DFT results

r²SCAN gives Br2 Ir1 Y2 (P63/mmc, #194) a smallest principal plasma frequency ħω_p of 0.45 eV, an integrated solar absorptance A_sol of an optically flat surface of 67 %, a plasmonic FOM (−Re ε/Im ε) at 633 nm of 0.00, an optical reflectance for 633 nm light of 19 % and a luminous transmittance in daylight (10 nm film) of 59 %.

r²SCAN predicts that Ba1 Ni2 Te2 (I4/mmm, #139) has a smallest principal plasma frequency ħω_p of 3.44 eV, an integrated solar absorptance A_sol of an optically flat surface of 56 % and a luminous transmittance in daylight (200 nm film) of 0.0 %.